Ru(tmm)(CO)3 adsorbed on Al-terminated RuAl(100) precovered with 16.1 H per nm², 1.61 nm² cell, tmm: trimethylenemethane by rev-vdW-DF2 → shortest bond from adsorbate Ru to surface Al 2.98 Å, shortest bond from adsorbate C to surface Al 2.02 Å, shortest bond from adsorbate O to surface Al 1.95 Å, longest Ru-C bond length within the adsorbate 2.33 Å, longest C-C bond length within the adsorbate 1.49 Å, longest C-O bond length within the adsorbate 1.20 Å